First-principles data

| crystal | symmetry | case | functional | remark | result |
|---|---|---|---|---|---|
| a-InGaZnO (In:Ga:Zn = 5:1:6) | - | In atom (with a share of the trapped electrons; neighbours O at 2.20, 2.21, 2.22, 2.30 and 2.45 Å; nearest metal Ga at 2.71 Å; 1.98 Å from the defect) at an O vacancy (charge 0; the missing O was bonded to 1 In, 1 Ga and 2 Zn; nearest metals Ga at 1.5 Å, In at 2.0 Å, Zn at 2.1 Å, Zn at 2.8 Å and Zn at 2.9 Å) | LAK ΔSCF on r2SCAN geometries | not checked against measurements; a learned potential made the glass | core-level In 3d binding-energy shift (relative to its element's mean in the defect-free film) -0.27 eV |
| a-InGaZnO (In:Ga:Zn = 4:2:3) | - | In atom (neighbours O at 2.05, 2.13, 2.14 and 2.34 Å; H at 1.77 Å; nearest metal Ga at 3.16 Å; 1.77 Å from the defect) at an O vacancy holding two H (charge 0; as two H on metals; the missing O was bonded to 3 In; nearest metals In at 2.0 Å, In at 2.2 Å, In at 2.3 Å, Ga at 3.0 Å and Zn at 3.1 Å) | r2SCAN ΔSCF | not checked against measurements; a learned potential made the glass | core-level In 3d binding-energy shift (relative to its element's mean in the defect-free film) 0.09 eV |
| a-InGaZnO (In:Ga:Zn = 1:3:6) | - | In atom (with a share of the trapped electrons; neighbours O at 2.17, 2.17, 2.18 and 2.35 Å; nearest metal Zn at 2.91 Å; 5.68 Å from the defect) at interstitial H (charge -1; as a hydroxyl; nearest metals Ga at 2.3 Å, Zn at 2.4 Å, Zn at 2.7 Å, Zn at 2.8 Å and In at 3.0 Å) | LAK ΔSCF on r2SCAN geometries | not checked against measurements; a learned potential made the glass; metals trap two of the electrons, and in HSE06 such forms are almost never as stable as charge +1; without the cell's charged background, about 0.2 eV higher per unit of positive charge | core-level In 3d binding-energy shift (relative to its element's mean in the defect-free film) -0.61 eV |
| low-density a-InGaZnO4 model with ρ = 4.75 g·cm⁻³ | - | In atom (neighbours O at 2.10, 2.17, 2.19 and 2.20 Å; H at 1.75 Å; nearest metal Ga at 2.95 Å; 1.75 Å from the defect) at interstitial H (charge -1; as H on metal; nearest metals In at 1.7 Å, Ga at 2.8 Å, Ga at 3.5 Å and Zn at 3.7 Å) | LAK ΔSCF on r2SCAN geometries | not checked against measurements; a learned potential made the glass; usually not the lowest form at this charge; without the cell's charged background, about 0.2 eV higher per unit of positive charge | core-level In 3d binding-energy shift (relative to its element's mean in the defect-free film) -0.59 eV |
| amorphous In-Ga-Zn oxide (In:Ga:Zn = 2:1:1) | - | In atom (with a share of the trapped electrons; neighbours O at 2.11, 2.18, 2.18 and 2.30 Å; nearest metal In at 2.89 Å; 2.71 Å from the defect) at interstitial H (charge -1; as a hydroxyl; nearest metals Ga at 2.4 Å, Ga at 2.7 Å, In at 2.7 Å, Ga at 2.8 Å and Ga at 3.1 Å) | LAK ΔSCF on r2SCAN geometries | not checked against measurements; a learned potential made the glass; the structure isn't a minimum in HSE06; it may ionize in a larger cell; metals trap two of the electrons, and in HSE06 such forms are almost never as stable as charge +1; without the cell's charged background, about 0.2 eV higher per unit of positive charge | core-level In 3d binding-energy shift (relative to its element's mean in the defect-free film) -0.38 eV |
| a-In-Ga-O (cation ratio In:Ga = 3:1) | - | In atom (neighbours O at 2.07, 2.11, 2.11, 2.19 and 2.25 Å; nearest metal In at 3.16 Å; 2.31 Å from the defect) at an O vacancy (charge +2; the missing O was bonded to 3 In; nearest metals In at 2.2 Å, In at 2.3 Å, In at 2.3 Å, In at 3.6 Å and In at 3.6 Å) | HSE06 ΔSCF on r2SCAN geometries | not checked against measurements; a learned potential made the glass; without the cell's charged background, about 0.2 eV higher per unit of positive charge | core-level In 3d binding-energy shift (relative to its element's mean in the defect-free film) 0.30 eV |
| a-InGaZnO (In:Ga:Zn = 2:1:2) | - | metal with a share of the trapped electrons at an O vacancy holding one H (charge -1; with two electrons trapped on metals) | HSE06 ΔSCF on r2SCAN geometries | not checked against measurements; a learned potential made the glass; without the cell's charged background, about 0.2 eV higher per unit of positive charge; some sites may ionize in a larger cell; some sites aren't minima in HSE06; some sites include a lasting rearrangement of the glass; most sites are probably less stable than at charge +1 | core-level In 3d binding-energy shift (relative to its element's mean in the defect-free film, mean over 10 sites where that is In) -0.38 eV; core-level In 3d binding-energy shift (relative to its element's mean in the defect-free film, lowest of 10 sites where that is In) -0.85 eV; core-level In 3d binding-energy shift (relative to its element's mean in the defect-free film, highest of 10 sites where that is In) -0.06 eV |
| In2O3 (amorphous) | - | In atom (neighbours O at 2.07, 2.10, 2.13 and 2.22 Å; H at 1.94 Å; nearest metal In at 3.30 Å; 1.94 Å from the defect) at an O vacancy holding two H (charge +2; as one H on metal and a hydroxyl; the missing O was bonded to 4 In; nearest metals In at 2.0 Å, In at 2.1 Å, In at 2.7 Å, In at 2.8 Å and In at 3.8 Å) | r2SCAN ΔSCF | not checked against measurements; a learned potential made the glass; without the cell's charged background, about 0.2 eV higher per unit of positive charge | core-level In 3d binding-energy shift (relative to its element's mean in the defect-free film) 0.45 eV |
| amorphous Al2O3/amorphous In3GaZn2O8 heterostructure | - | In atom (bonded to 5 O at 2.05 to 2.18 Å; 2.5 Å from the defect's centre; 5.0 Å into the amorphous In3GaZn2O8 from the interface) at an O vacancy with added F (charge +1; 2.6 Å into the amorphous In3GaZn2O8 from the interface) in a stack | HSE06 ΔSCF | atoms' shifts narrowly missed their lab check; one small model of the interface | core-level In 3d binding-energy shift (relative to the same atom without the defect) 0.46 eV |
| amorphous In-Ga-Zn oxide (In:Ga:Zn = 4:1:1) | - | In atom (neighbours O at 2.06, 2.10, 2.10, 2.12 and 2.25 Å; nearest metal In at 3.05 Å), defect-free, quenched sample 2 | LAK ΔSCF on r2SCAN geometries | not checked against measurements; a learned potential made the glass | core-level In 3d binding-energy shift (relative to its element's mean in the defect-free film) -0.04 eV |
| a-InGaZnO (In:Ga:Zn = 3:1:1) | - | In atom (neighbours O at 2.07, 2.13, 2.17 and 2.40 Å; H at 1.82 Å; nearest metal Ga at 3.13 Å; 1.82 Å from the defect) at interstitial H (charge -1; as H on metal; nearest metals In at 1.8 Å, In at 2.2 Å, Ga at 2.6 Å, In at 2.8 Å and In at 3.4 Å) | HSE06 ΔSCF on r2SCAN geometries | not checked against measurements; a learned potential made the glass; usually not the lowest form at this charge; includes a lasting rearrangement of the glass; without the cell's charged background, about 0.2 eV higher per unit of positive charge | core-level In 3d binding-energy shift (relative to its element's mean in the defect-free film) 0.14 eV |
| diamond cubic silicon | Fd-3m | substitutional In complexed with an interstitial H atom, charge 0, atom: In with 1 H at 1.88 Å and 3 Si at 2.48 to 2.51 Å, part of the defect | PBEsol ΔSCF on r2SCAN geometries | such values missed their lab check, which had only other elements; one k-point can split like atoms by about 0.3 eV | core-level In 3d binding-energy shift (relative to In on Si's site at charge -1) 0.87 eV |
| amorphous In-Ga-Zn oxide (In:Ga:Zn = 5:1:3) | - | In atom (with a share of the trapped electrons; neighbours O at 2.07, 2.22, 2.23, 2.36 and 2.42 Å; nearest metal In at 3.01 Å; 2.06 Å from the defect) at an O vacancy (charge 0; the missing O was bonded to 4 In; nearest metals In at 1.7 Å, In at 1.9 Å, In at 2.1 Å, In at 2.6 Å and Zn at 3.2 Å) | HSE06 ΔSCF on r2SCAN geometries | not checked against measurements; a learned potential made the glass; it may ionize in a larger cell | core-level In 3d binding-energy shift (relative to its element's mean in the defect-free film) -0.36 eV |
| a-InGaZnO (In:Ga:Zn = 10:1:1) | - | In atom (with a share of the trapped electrons; neighbours O at 2.10, 2.12, 2.20, 2.30 and 2.39 Å; nearest metal In at 3.15 Å; 2.09 Å from the defect) at an O vacancy (charge 0; the missing O was bonded to 3 In; nearest metals In at 1.7 Å, In at 2.1 Å, In at 2.1 Å, In at 3.1 Å and In at 3.6 Å) | HSE06 ΔSCF on r2SCAN geometries | not checked against measurements; a learned potential made the glass | core-level In 3d binding-energy shift (relative to its element's mean in the defect-free film) -0.01 eV |
| a-InGaZnO (In:Ga:Zn = 3:2:1) | - | In atom (neighbours O at 2.11, 2.15, 2.17, 2.23 and 2.25 Å; H at 1.93 Å; nearest metal In at 3.09 Å; 1.93 Å from the defect) at an O vacancy holding one H (charge +1; as H on metal; the missing O was bonded to 2 In and 2 Ga; nearest metals Ga at 2.1 Å, In at 2.2 Å, In at 2.2 Å, Ga at 2.4 Å and In at 3.5 Å) | HSE06 ΔSCF on r2SCAN geometries | not checked against measurements; a learned potential made the glass; without the cell's charged background, about 0.2 eV higher per unit of positive charge | core-level In 3d binding-energy shift (relative to its element's mean in the defect-free film) -0.03 eV |
| a-In-Zn-O (cation ratio In:Zn = 1:3) | - | In atom (with a share of the trapped electrons; neighbours O at 2.17, 2.18, 2.18 and 2.28 Å; nearest metal Zn at 2.86 Å; 1.93 Å from the defect) at an O vacancy (charge 0; the missing O was bonded to 2 In and 2 Zn; nearest metals Zn at 1.6 Å, Zn at 1.8 Å, In at 1.9 Å, In at 2.8 Å and Zn at 2.9 Å) | r2SCAN ΔSCF | not checked against measurements; a learned potential made the glass | core-level In 3d binding-energy shift (relative to its element's mean in the defect-free film) 0.05 eV |